DFT results

crystal, space group, case, theory, theoretical band gap [eV]
CuAg4La5, P4/mmm, "(110) surface plane, 7.8 Å thick layer", HSE06, 0.00
SrCoGe2O6, C2/c, "(001) surface, 7.9 Å film", HSE06, 3.99